DFT results

## bct tin in I4/mmm, optimized from an Immm cell
r2SCAN meta-GGA results
K<sub>0</sub>: 50 GPa
expt.: bulk modulus 56.65 GPa (body-centered tetragonal, high-pressure phase, extrapolated to zero pressure, diamond anvil XRD)

## Li2TaSbO6 in R3
DFT-LDA results
electron band mass: 0.71 m_0

## GaAlNP in P3m1
DFT (PBE) results
volume: 16 Å³ per atom

## Cd2SeSO8 in Amm2, biaxially strained by +0.8% in the (001) plane
PBE+D3(BJ) results
volume: 14 Å³ per atom

## AgTaO3 in Pm-3m
DFT (PBE) results
calculated lowest direct band-gap energy E<sub>dir</sub>: 2.216 eV

## potassium arsenide (K<sub>3</sub>As) in Fm-3m
DFT (PBEsol) results
cell length a: 8.033 Å
volumetric mass density: 2.463 g cm⁻³
mean nearest-neighbour distance: 3.478 Å
d<sub>min</sub>(K–first shell): 3.478 Å
longest K–neighbour distance in the first coordination sphere: 3.478 Å
expt.: K3As (P63/mmc): density 2.14 g/cm³

## GdIrPt<sub>3</sub>As<sub>6</sub> in C2/c
PBE+U results
max. atomic spin moment m<sub>s</sub>: 6.890 Bohr magnetons

## YIn<sub>2</sub>N<sub>3</sub> in P-3m1
revPBE results
electron band mass: 0.10 m_0

## AgAuBr<sub>2</sub> in P3m1, under 0.5 GPa pressure
PBE+D3(BJ) results
volume: 26 Å³ per atom

## BiSbSeTe<sub>2</sub> in Cm, (001) in-plane biaxial strain of +3%
PBE+D3 results
calculated electronic band gap: 0.3 eV

## BaPbZr<sub>2</sub>O<sub>6</sub> in Pmm2, [001] axis strained uniaxially by +0.8%
PBE0@PBE results
calculated lowest direct band-gap energy E<sub>dir</sub>: 5.685 eV

## ordered PtS<sub>1.5</sub>Se<sub>0.5</sub>, 2D slab
HSEsol results
remark: doubtful
valence band maximum below the vacuum level: 6.5 eV

## W<sub>3</sub>MoSe<sub>4</sub>Te<sub>3</sub>S in Pm
PBE+D3(BJ) results
d<sub>min</sub>(Se–first shell): 2.526 Å
longest Se–neighbour distance in the first coordination sphere: 2.549 Å

## hcp cadmium, under 6 GPa pressure
PET-OMat-S (machine-learned potential) results
lowest zone-centre optic mode frequency (negative when imaginary): 73.52 1/cm

## PbSnSeTe in P4/mmm, -1.5% uniaxial strain along [100]
r2SCAN meta-GGA results
calculated electronic band gap: 0.0 eV

## In<sub>2</sub>NP in P-6m2
PBE+D3(BJ) results
volumetric mass density: 4.694 g cm⁻³
mean nearest-neighbour distance: 2.296 Å
cell length a: 3.977 Å
cell length c: 7.093 Å
avg. NN distance at the In site (3 neighbors): 2.296 Å